Simulation summary

reaction of H3PO4 with SiF-O in water that breaks its Si-O bond at a corner of the prism Si6O9, on the edge between the two triangles, with H at the other corners (cluster model of SiO2), 1 M etchant, 3 more waters treated explicitly, associative channel by ωB97M-V/C-PCM//B3LYP-D4 (remark: this method missed its lab check; the change with temperature is unreliable; the vibrations don't confirm a saddle) => log10(k_Eyring/s⁻¹) per bond at 80 °C with 1 mol/L etchant 0.6, log10(k_Eyring/s⁻¹) per bond at 160 °C with 1 mol/L etchant 0.8
polar orthorhombic ZrO2(111) thin film (space group Pca2_1) with silver (111) top and bottom electrodes shorted together, 6 cation layers, mismatch taken up by straining the fcc Ag, abrupt interfaces, no domain walls, P = 0 taken at cubic fluorite by r2SCAN+rVV10 (remark: not checked against measurements) => mean out-of-plane polar cation–anion displacement δ_z in the bulk crystal 0.17 Å
bixbyite Y$_2$O$_3$, Mn on the Y site, Y site with O coordination number 6 and average bond distance 2.28 Å, supercell moment 3 μB for charge +1, 4 μB for charge 0 by HISS (remark: the host also self-traps holes; such values missed their lab check) => E_em for hole capture at q = 0 (vertical, if radiative) 0.56 eV, vertical photoionisation energy for hole release from charge state +1 3.91 eV
B on Si's site near the interface of SiO2 on Si(001) (model 3), 3.5 Å from interface 1 on the Si side by HSE06 (remark: one site in one model; one charge is only metastable; this method missed its lab check) => Fermi energy relative to the Si VBM at which charge states 0 and -1 are equally stable -0.04 eV
aqueous conversion of [La(C6H4O2)(OH)(H2O)4] (distorted pentagonal bipyramidal, singlet, ligand bound by 2 phenolic O) to [La(C6H4O2)(OH)(H2O)5] (dodecahedral, singlet, ligand bound by 2 phenolic O), balanced by liquid water; ligand, in any protonation state: catecholate by LC-ωPBE-D3(BJ)/SMD//B3LYP-D4 with no outer waters (remark: not checked against measurements) => ΔG⦵ at 25 °C 14.0 kJ mol⁻¹
an O vacancy with added 2 H near the interface of SiO2 on the polar faces of GaN, 1.4 Å into the amorphous SiO2 from interface 2, the N face, (000-1), of GaN against SiO2 by HSE06 (remark: one site in one model) => total spin magnetisation in charge state +2 0.00 Bohr magnetons
a single Pd adatom at a B step (with a triangular microfacet) of Al(111) by r2SCAN+rVV10 (remark: this method missed its lab check on metal adatoms; the adatom is metastable, as it's lower once it enters or rearranges the surface) => atomic adsorption energy at the ascending step edge, relative to the free atom (negative if bound) -5.527 eV
the reaction Me-amd* + HCOOH* → HMe-amd* + HCOO* on Co(0001), HMe-amd: N,N'-dimethylacetamidine, Me-amd: N,N'-dimethylacetamidinate by rev-vdW-DF2 (remark: not checked against measurements) => energy change of the surface reaction, each species adsorbed on its own -0.44 eV
a bilayer of PtSSe (S-Pt-Se from the bottom) on GaS in AbbA AbC stacking, sites lettered from the bottom, anions in capitals, strained to a common lattice by HSE06-D3(BJ) on r2SCAN+rVV10 geometries (remark: not checked against measurements; sensitive to the layer spacing, which this method didn't relax) => energy measured from the AbbA BcA stacking sequence 131.73 meV per unit cell
(-111)-oriented monoclinic HfO2 after surface hydroxylation (2.3 × 10¹⁴ terminal and 2.3 × 10¹⁴ bridging OH groups/cm²), C atom (bonded to 2 H, N and C; one of 2 alike) of intact adsorbed SiH3(NEt2), at a coverage of 0.76/nm² by r2SCAN+rVV10 => C–H bond length 1.09 Å, C–N bond length 1.49 Å, d_C-C 1.52 Å, z − z(top heavy atom of the adsorbate-free surface) 1.2 Å
TiN (Fm-3m), close-packed ledge of type B (triangular microfacet) on the (111) surface, Ti-terminated,, single-height unreconstructed steps separated by 8.6 Å terraces on (221), edge termination ranked second in stability by PBEsol at the centre of the chemical potential window, lowest coordination number 2 on Ti, 0.33 N atoms missing per period with respect to bulk and terraces by r2SCAN+rVV10 on rescaled PBEsol geometries (remark: run without spin, though a magnetic state lies lower; such dipoles came out smaller than the few measured ones) => step-induced dipole moment μ per edge repeat (μ > 0 lowers the work function) 0.551 D
GaSb (F-43m), Be on Ga's site at the Sb core of the 30° Shockley partial, Burgers vector 1/6⟨112⟩, line along ⟨110⟩, glide plane (111), core structure: glide set, with its core atoms paired along the line, one defect per 17.3 Å of line by r2SCAN (remark: this method missed its lab check in Si; includes the potential of a charged line, which depends on the cell) => binding energy to the dislocation (positive = attractive) at a Fermi level 0.09 eV above the VBM 0.18 eV, binding energy to the dislocation (positive = attractive) at a Fermi level 0.36 eV above the VBM 0.18 eV